Calculated properties

Compound & Symmetry & Case & Method & Result \\
\hline
Sc3RuAl3Sn2 (10-10) surface & P-62m, no. 189 & 6.0-Å-thick slab & HISS & computed band gap 0.00 eV \\
MgZn2N2 (11-20) surface & P-3m1, no. 164 & 6.6-Å-thick slab & r2SCAN+D3(BJ) & electron affinity 3.57 eV \\